DFT results

Crystal; Symmetry; System; Functional; Result
hexagonal MoRu₂; P-6m2; -; DFT-LDA; volume 13.8 Å³/atom
orthorhombic In₄AlP₄As; Imm2; -; r²SCAN; "lowest optical phonon at the zone centre (negative if imaginary) 50.51 cm⁻¹; mean lattice thermal conductivity at 300 K 23.30 W/(m K); mean lattice thermal conductivity at 300 K with a single isotope of each element 23.35 W/(m K)"
tetragonal NiCo₂Ga₃; P4/mmm; -; GGA-PBEsol; "density of states within about 0.2 eV of the Fermi level 0.523 states/eV per atom; shear modulus (Hill average) 65.21 GPa; Young's modulus (Hill average) 175.7 GPa; elastic constant C11 262.5 GPa; elastic constant C12 141.4 GPa; elastic constant C13 178.2 GPa"
tetragonal LaAgMo₂O₈; I-4; +1.5% equibiaxial strain in (001); GGA-PBEsol; "energy relative to the unstrained cell 2.486 meV/atom; mean in-plane stress, positive in tension 1.897 GPa"
rhombohedral In₂Ga₂N₃Sb; R3m; at 8 GPa; DFT-LDA; volume 15.7 Å³/atom
trigonal SnCd₂SSe₂; P3m1; -; LDA+SOC; density of states within about 0.2 eV of the Fermi level 0.108 states/eV per atom
rhombohedral LaTiP₂; R-3m; -; PET-OMAD-S (machine-learned potential); formation energy -1.26 eV/atom
rhombohedral BaPt₂Ni; R-3m; -; GGA-PBEsol; "lowest optical phonon at the zone centre (negative if imaginary) 32.73 cm⁻¹; resistivity from phonons at 300 K (in the basal plane) 9.254 μΩ cm; resistivity from phonons at 300 K (along c) 147.0 μΩ cm; electron-phonon coupling constant λ 0.292; electrons' mean free path at 300 K 10.07 nm"